First-principles data

Formula	Symmetry	Case	Functional	Remark	Result
tetragonal AuRu2Y3	No. 123	substitutional Li on the Au site (Li_Au), 1/4 substitution	PBEsol	-	density of electronic states g(E) within roughly 0.4 eV on either side of the Fermi level 0.525 states/eV per atom
Hf4ZrS8Te2	P3m1	neutral Zr-on-Hf antisite (site 4 of 4), 45-atom cell	r2SCAN+D3(BJ)	doubtful	density of electronic states g(E) within roughly 0.4 eV on either side of the Fermi level 0.214 states/eV per atom
monoclinic Sc5SiS5	No. 12	neutral Sc vacancy (V_Sc) (site 3 of 3), supercell size: 44 atoms	LDA	-	density of electronic states g(E) within roughly 0.4 eV on either side of the Fermi level 0.180 states/eV per atom
orthorhombic AlGa3Au4La2	No. 21	substitutional Pd on the Au site (Pd_Au) (site 2 of 3), 1/12 substitution	r2SCAN	-	density of electronic states g(E) within roughly 0.4 eV on either side of the Fermi level 0.473 states/eV per atom
trigonal SnHfS2Te2	No. 156	neutral S vacancy (V_S) (site 1 of 4), supercell size: 36 atoms	r2SCAN+D3(BJ)	-	density of electronic states g(E) within roughly 0.4 eV on either side of the Fermi level 0.388 states/eV per atom
V4Rh4Co	I4/mmm	Pd substituting for Rh, 1 in 12	HSE06	-	density of electronic states g(E) within roughly 0.4 eV on either side of the Fermi level 0.632 states/eV per atom
orthorhombic Al3Nb2	No. 43	-	AM05	-	density of electronic states g(E) within roughly 0.4 eV on either side of the Fermi level 0.551 states/eV per atom
triclinic Zr4N3	No. 2	substitutional O on the N site (O_N) (site 1 of 2), 1/12 substitution	r2SCAN	-	density of electronic states g(E) within roughly 0.4 eV on either side of the Fermi level 0.383 states/eV per atom
Au4InSi	P-1	-	HSE06	-	density of electronic states g(E) within roughly 0.4 eV on either side of the Fermi level 0.272 states/eV per atom
HfZrIn2N4	Imma	-	optB88-vdW	-	density of electronic states g(E) within roughly 0.4 eV on either side of the Fermi level 0.192 states/eV per atom
trigonal Al3Cu2PtZr3	No. 157	neutral antisite Pt on the Al sublattice (Pt_Al), supercell size: 27 atoms	PBEsol	-	density of electronic states g(E) within roughly 0.4 eV on either side of the Fermi level 0.665 states/eV per atom
triclinic Pt5Se7STe2	No. 1	middle dopant pair	vdW-DF2	-	density of electronic states g(E) within roughly 0.4 eV on either side of the Fermi level 0.286 states/eV per atom
In3Al2As5	C2/m	neutral Al vacancy, 30-atom cell	BEEF-vdW	-	density of electronic states g(E) within roughly 0.4 eV on either side of the Fermi level 0.510 states/eV per atom
monoclinic Sn2GeSi2	No. 12	substitutional As on the Ge site (As_Ge), 1/6 substitution	rev-vdW-DF2	-	density of electronic states g(E) within roughly 0.4 eV on either side of the Fermi level 0.294 states/eV per atom
tetragonal CuPt8	No. 139	-	PBEsol	-	density of electronic states g(E) within roughly 0.4 eV on either side of the Fermi level 1.308 states/eV per atom; Voigt–Reuss–Hill shear modulus 86.32 GPa; Young's modulus E in the Hill approximation 234.5 GPa; elastic stiffness coefficient c11 404.1 GPa; elastic stiffness coefficient c12 190.2 GPa; elastic stiffness coefficient c13 235.3 GPa
monoclinic Ni3RuTi4Si4	No. 6	-	TM	-	density of electronic states g(E) within roughly 0.4 eV on either side of the Fermi level 0.684 states/eV per atom